Simulation summary

At the r²SCAN on HSE06 geometries level, Ni on Zr's site in monoclinic ZrO2 (P21/c) (charge 0, spin 1, about C1 symmetry, nucleus: O with 1 Ni at 2.10 Å and 3 Zr at 2.10 to 2.22 Å, 2.1 Å from the atom with the most spin) (remark: a lower, rearranged state exists) shows an oxygen-17 quadrupole coupling constant (QCC) of -2.08 MHz and a ∫(ρ↑ − ρ↓) dV over the atom's Voronoi cell of 0.081 electrons.
According to HSE06, manganese incorporated on the hafnium sublattice (Mn$_\text{Hf}$) in ordered Hf$_{0.5}$Zr$_{0.5}$O$_{2}$ (Pc) (polar orthorhombic phase, Hf and Zr in alternate (001) planes, charge -2, spin 5/2, about C1 symmetry, nucleus: O with 2 Zr at 1.97 to 2.07 Å and 1 Mn at 2.21 Å, 2.21 Å from the atom with the most spin, mean of 2 alike) (remark: the sign means little, as η is near 1) has an oxygen-17 quadrupole coupling constant (QCC) of 1.18 MHz and a quadrupolar asymmetry parameter η$_{Q}$ of 0.93.
According to r²SCAN on HSE06 geometries, tantalum incorporated on the hafnium sublattice paired with indium incorporated on the hafnium sublattice (Ta$_\text{Hf}$–In$_\text{Hf}$) in monoclinic HfO$_{2}$ (charge +1, spin 1/2, about C1 symmetry, nucleus: O with 3 Hf at 2.03 to 2.16 Å, 2.74 Å from the atom with the most spin) has an oxygen-17 quadrupole coupling constant (QCC) of -1.59 MHz and a ∫(ρ↑ − ρ↓) dV over the atom's Voronoi cell of 0.084 electrons.
At the r²SCAN on HSE06 geometries level, magnesium incorporated on the gallium sublattice paired with indium incorporated on the gallium sublattice (Mg$_\text{Ga}$–In$_\text{Ga}$) in β-Ga$_{2}$O$_{3}$ (charge 0, spin 1/2, on the Ga site with 6 O at a mean 2.00 Å and the Ga site with 6 O at a mean 2.00 Å, about C1 symmetry, nucleus: O with 2 Ga at 1.91 to 2.09 Å and 1 Mg at 2.13 Å, with the most spin) shows an oxygen-17 quadrupole coupling constant (QCC) of -10.9 MHz and a ∫(ρ↑ − ρ↓) dV over the atom's Voronoi cell of 0.722 electrons.
At the r²SCAN on HSE06 geometries level, interstitial ruthenium (Ru$_\text{i}$) in alpha-Al$_{2}$O$_{3}$ (R$\bar{3}$c) (charge -1, spin 1/2, about C1 symmetry, nucleus: O with 4 Al at 1.88 to 2.11 Å and 1 Ru at 2.52 Å, 2.52 Å from the atom with the most spin) (remark: this charge is never the stable one) shows an oxygen-17 quadrupole coupling constant (QCC) of 2.37 MHz and a ∫(ρ↑ − ρ↓) dV over the atom's Voronoi cell of 0.032 electrons.
At the r²SCAN on HSE06 geometries level, Cu on Y's site in cubic Y2O3 (Ia-3) (charge +1, spin 1/2, on the Y site with 6 O at a mean 2.28 Å, about C1 symmetry, nucleus: O with 4 Y at 2.28 to 2.37 Å, 2.7 Å from the atom with the most spin) shows an oxygen-17 quadrupole coupling constant (QCC) of -2.34 MHz and a ∫(ρ↑ − ρ↓) dV over the atom's Voronoi cell of 0.143 electrons.
At the r²SCAN on HSE06 geometries level, interstitial sodium paired with zirconium incorporated on the silicon sublattice (Na$_\text{i}$–Zr$_\text{Si}$) in α-quartz O$_{2}$Si (charge 0, spin 1/2, about C1 symmetry, nucleus: O with 1 Si at 1.58 Å, 1 Zr at 2.06 Å and 1 Na at 2.14 Å, 2.06 Å from the atom with the most spin) (remark: this charge is never the stable one) shows an oxygen-17 quadrupole coupling constant (QCC) of -3.27 MHz and a ∫(ρ↑ − ρ↓) dV over the atom's Voronoi cell of 0.047 electrons.